First-principles data

an O vacancy near the interface of amorphous HfO2 on amorphous InGa3Zn2O8, 0.2 Å into the amorphous HfO2 from interface 1, total charge +1, reaction: H in the O vacancy → the vacancy + H on a nearby anion
functional: r²SCAN
remark: one path at one site in one model; not checked against measurements
forward barrier height: 1.12 eV
activation energy of the reverse reaction: 0.56 eV
energy change of the reaction (products minus reactants): 0.56 eV

clean Si(001)-2×1, reaction C2H4(g) → C2H4* (addition to dangling bonds; one C atom bonds to each site) at the two atoms of one dimer (bare Si and bare Si), 2.36 nm² cell
functional: rev-vdW-DF2//r2SCAN+rVV10
remark: not checked against measurements
adsorption energy before reaction (negative if bound): -0.74 eV
reaction energy relative to the separated reactants: -2.07 eV

TiN/a-ZrO2/TiN metal–insulator–metal (MIM) stack with (001) electrode faces, interface no. 1
functional: HSE06
remark: one small model of the interface; this method failed its lab check
oxide conduction band minimum relative to the Fermi level: 0.99 eV

clean GaAs(001) with the β2(2×4) reconstruction, neutral Sb atom on As's site, surface cell area 2.55 nm²
functional: ωB97M-V//r2SCAN+rVV10
remark: r2SCAN+rVV10 missed its lab check
segregation energy from the seventh atomic layer to the top atomic layer (negative if favourable): -0.46 eV
segregation energy from the seventh atomic layer to the third atomic layer (a fourfold site) (negative if favourable): -0.33 eV
segregation energy from the seventh atomic layer to the third atomic layer (a threefold site next to one anion) (negative if favourable): -0.54 eV
segregation energy from the seventh atomic layer to the fifth atomic layer (negative if favourable): -0.15 eV

reaction C2H2* → 2 CH* on Ir(111) precovered with 7.8 CH per nm², 1.03 nm² surface supercell
functional: rev-vdW-DF2
remark: not checked against measurements
reaction energy for separately adsorbed reactants and products: -0.13 eV

H at O's lattice site in an m-HfO2(010) stack between TiN(001) electrodes, excess O 3.7 nm⁻², in m-HfO2, 10.0 Å from the outermost atomic plane of the electrode at interface 1, coordinated by 3 Hf, 9.4×10¹³ cm⁻²
functional: HSE06
remark: one site in one model; includes a wider rearrangement of the stack; not checked against measurements
E_f at the electrode's EF (H2 and O2 molecule references): 4.75 eV

amorphous In-Ga-Zn-O (In:Ga:Zn = 2:1:3), Ga atom (bonded to 4 O; 2.54 Å from the defect) at interstitial H (charge -1; as a hydroxyl; nearest metals Zn at 2.4 Å, Ga at 2.5 Å, In at 2.7 Å, In at 2.7 Å and In at 2.7 Å)
functional: HSE06 on r2SCAN geometries
remark: such values missed their lab check; a learned potential made the glass; metals trap two of the electrons, and in HSE06 such forms are almost never as stable as charge +1; includes a lasting rearrangement of the glass
⁷¹Ga NMR quadrupolar coupling parameter C_Q: 15.2 MHz

VN in P-6m2, dissolved Ru, rich limits set by the pure elements or spontaneous vacancies, ignoring other compounds
functional: optB86b-vdW on r2SCAN geometries
remark: not checked against measurements; this route is in doubt
V-rich equilibrium activation enthalpy of interstitial diffusion, with its most stable site as the zero of energy: 9.53 eV
N-rich equilibrium activation enthalpy of interstitial diffusion, with its most stable site as the zero of energy: 12.27 eV

Si2 adsorbed on the Si-terminated TaSi2(10-12) surface
functional: rev-vdW-DF2
remark: the surface itself rearranges
d_min(Si_ads-Si_surf): 2.33 Å
minimum adsorbate–surface Si–Ta distance: 2.56 Å
internal Si-Si bond length of the adsorbate: 2.33 Å

gas-phase dissociative ionization e⁻ + AlMe2(NSi2H6) → AlMe(NSi2H6) + CH3⁺ + 2 e⁻
functional: CCSD(T)//ωB97X-D3(BJ)
remark: not checked against measurements
thermodynamic energy threshold E_thr at 0 K: 13.36 eV

wurtzite GaN in P63mc, Si on N's site, charge -1, no free-carrier scattering, 1e20 defects/cm³, averaged over directions
functional: PBEsol (partly with r2SCAN force constants) + T-matrix and Boltzmann transport
remark: the same calculation in r2SCAN missed its lab check on dopants that give free carriers; the defect's scattering is probably a little low; the change in the bonds probably reaches beyond the atoms calculated
lattice contribution to thermal conductivity at 300 K including boundary scattering with Lb = 20 nm: 15.3 W/m·K
lattice contribution to thermal conductivity at 300 K including boundary scattering with Lb = 100 nm: 33.2 W/m·K
lattice contribution to thermal conductivity at 300 K including boundary scattering with Lb = 1000 nm: 64.9 W/m·K

gas-phase reaction Hf(MeCp)2(CH3)2 + cyclo[OSiH2OSiH2OSiH2] → Hf(OSiH2OSiH2OSiH2CH3)(MeCp)2(CH3), second reactant: a molecular model of a siloxane ring of three Si; surface modeled: silica
functional: transition-state theory with Eckart tunneling on ωB97M-V//ωB97X-D3(BJ)
remark: not checked against measurements
log₁₀ reaction probability per collision (100 °C, high-pressure limit): -17.7
log₁₀ reaction probability per collision (200 °C, high-pressure limit): -15.7
log₁₀ reaction probability per collision (300 °C, high-pressure limit): -14.3
log₁₀ reaction probability per collision (400 °C, high-pressure limit): -13.3